Calculations on Pr6OsBr10 [P-1, #2] with r2SCAN+rVV10 yield a density of 5.21 g/cm^3 and an E_compound − E_competing phases of -9 meV per atom.

Calculations on ordered MgSe0.5S0.5 [P-6m2, #187] with r2SCAN+rVV10 yield a density of 3.50 g/cm^3, an E_compound − E_competing phases of 38 meV per atom and a cohesive energy of the solid of 3.90 eV per atom.

Calculations on Ta13S2 [I4/mmm, #139] with r²SCAN yield a density of 14.97 g/cm^3, a cohesive energy of the solid of 7.57 eV per atom and a density of states at the Fermi level of 0.872 per eV per atom.

Calculations on BaRh8Ga6Bi2 [Immm, #71] with r²SCAN yield a density of 9.79 g/cm^3, an E_compound − E_competing phases of 1 meV per atom, a cohesive energy of the solid of 4.62 eV per atom and a density of states at the Fermi level of 0.23 per eV per atom.

With r²SCAN, we obtain for Ta2NbCo3Si3 [Amm2, #38] a density of 9.97 g/cm^3, an E_compound − E_competing phases of 107 meV per atom, a cohesive energy of the solid of 6.19 eV per atom and a density of states at the Fermi level of 0.35 per eV per atom.

Calculations on Ni3ZnB [Pm-3m, #221] with r²SCAN yield a density of 7.81 g/cm^3, an E_compound − E_competing phases of 147 meV per atom, a cohesive energy of the solid of 4.46 eV per atom and a density of states at the Fermi level of 0.80 per eV per atom.

Calculations on RaBi2Te4 [Pnma, #62] with r2SCAN+rVV10 yield a density of 7.27 g/cm^3, an E_compound − E_competing phases of -6 meV per atom and a cohesive energy of the solid of 3.16 eV per atom.

With PBEsol, we obtain for BiVO4 [P3221] a density of 5.17 g/cm^3 and an E_compound − E_competing phases of 41 meV per atom. Experimentally, BiVO4 (pucherite, Pbcn) has a density of 6.63 g/cm³ (calculated from unit cell, X-ray).

With r2SCAN+rVV10, we obtain for Co3Bi2S2 [I213, #199] a density of 8.95 g/cm^3, a cohesive energy of the solid of 3.92 eV per atom and a density of states at the Fermi level of 0.40 per eV per atom.

With r2SCAN+rVV10, we obtain for tetragonal PbO a density of 9.34 g/cm^3, an E_compound − E_competing phases of -197 meV per atom and a cohesive energy of the solid of 4.25 eV per atom. Measurements on PbO (P4/nmm) find a density of 9.36 g/cm³ (litharge) and a cohesive energy of 3.4214 eV per atom (red, 0 K).

With SCAN, we obtain for Ca2MgTiO5 [Ima2, #46] a density of 3.47 g/cm^3.

Calculations on Ni23Ge6Se4 [C222, #21] with r2SCAN+rVV10 yield a density of 8.54 g/cm^3, an E_compound − E_competing phases of 45 meV per atom, a cohesive energy of the solid of 4.73 eV per atom and a density of states at the Fermi level of 0.63 per eV per atom.

With r2SCAN+rVV10, we obtain for BiPtI [P4/nmm, #129] a density of 10.40 g/cm^3, an E_compound − E_competing phases of 80 meV per atom, a cohesive energy of the solid of 3.64 eV per atom and a density of states at the Fermi level of 0.29 per eV per atom.

With r2SCAN+rVV10, we obtain for RhBi2 [P-1, #2] a density of 11.34 g/cm^3, an E_compound − E_competing phases of 20 meV per atom, a cohesive energy of the solid of 3.85 eV per atom and a density of states at the Fermi level of 0.18 per eV per atom. In the lab, RhBi2 (α, P21/c) shows a density of 11.94 g/cm³ (X-ray).

With r2SCAN+rVV10, we obtain for ordered Sr0.5Ca0.5Te0.5Se0.5 [Pnma, #62] a density of 4.43 g/cm^3 and a cohesive energy of the solid of 4.46 eV per atom.

With r2SCANh, we obtain for Zn16MoSi15N32 [P1, #1] a density of 5.03 g/cm^3.

Calculations on Hg2Ti4N3 [P-3m1, #164] with r²SCAN yield a density of 9.16 g/cm^3, an E_compound − E_competing phases of 44 meV per atom, a cohesive energy of the solid of 5.12 eV per atom and a density of states at the Fermi level of 0.53 per eV per atom.

Calculations on ordered Hf0.25Zr0.75O2 [I-42m, #121] with r²SCAN yield a density of 7.14 g/cm^3, an E_compound − E_competing phases of 32 meV per atom and a cohesive energy of the solid of 7.57 eV per atom.

Calculations on Sm2Te3O12 [P-3m1, #164] with r²SCAN yield a density of 5.26 g/cm^3 and an E_compound − E_competing phases of 33 meV per atom.

Calculations on elpasolite Cs2KAlF6 with r²SCAN yield a density of 4.25 g/cm^3 and a cohesive energy of the solid of 4.57 eV per atom.

With r²SCAN, we obtain for NaBa4Lu3H6O6 [I4/mmm] a density of 6.13 g/cm^3 and a cohesive energy of the solid of 4.78 eV per atom.

With r²SCAN, we obtain for Nb4Mo10P7S14 [P321, #150] a density of 5.22 g/cm^3, an E_compound − E_competing phases of 28 meV per atom, a cohesive energy of the solid of 5.14 eV per atom and a density of states at the Fermi level of 0.23 per eV per atom.

Calculations on NdYC [R-3m] with rev-vdW-DF2 yield a density of 5.68 g/cm^3, an E_compound − E_competing phases of 27 meV per atom and a density of states at the Fermi level of 0.79 per eV per atom.

Calculations on KSrVO4 [Pnma] with r²SCAN yield a density of 3.72 g/cm^3, an E_compound − E_competing phases of -41 meV per atom and a cohesive energy of the solid of 5.55 eV per atom.